DFT results

## SiOCH, modeled as methylated amorphous SiO$_{2}$ with 2.8 Si-CH$_{3}$ and 1.4 OH per nm², reaction HCOOH → CH2O2(CH3)* (in which the surface's Si-C bond parts, with what it took from the surface in brackets), slab cell with a surface area of 1.45 nm²
ωB97M-V//r2SCAN+rVV10 results
remark: r2SCAN+rVV10 missed its lab check on barriers; one patch of a glass that a learned potential made; the slab may have a lower form
E$_{TS}$ − E$_{IS}$, with the adsorbed state as initial state (IS): 3.23 eV
ΔE‡ relative to the separated reactants: 2.46 eV

## otherwise H-terminated Si(110), reaction SiH3CH3(g) → SiH3* + CH3* (dissociative adsorption) at two bonded surface atoms (bare Si and bare Si), lateral cell area of 1.25 nm²
r2SCAN+rVV10 results
remark: this method missed its lab check on barriers
surface reaction barrier from the adsorbed reactant, E$_{act}$: 1.29 eV
ΔE$_{TS}$ with reactants at infinite separation as reference: 0.76 eV
activation energy for the back reaction: 3.10 eV
overall energy barrier (largest rise from any state to a later one): 1.29 eV

## amorphous Si$_{3}$N$_{4}$ with 4.3×10¹⁴ cm⁻² NH$_{2}$ and 4.3×10¹⁴ cm⁻² NH, reaction N-H* + Hf(NEtMe)4 → N-Hf(NEtMe)3* + HNEtMe (Hf(NEtMe)4 = tetrakis(ethylmethylamido)hafnium) at a full inhibitor layer of butanal (bound by butanal → C4H8O*; 0.9 per nm²), slab cell with a surface area of 1.16 nm²
HSE06-D3(BJ)//r2SCAN+rVV10 results
remark: not checked against measurements; crowded by its periodic images; its edge-sharing tetrahedra may be unusually reactive; one patch of a glass that a learned potential made; the slab has a lower form
E$_{TS}$ − E$_{IS}$, with the adsorbed state as initial state (IS): 0.64 eV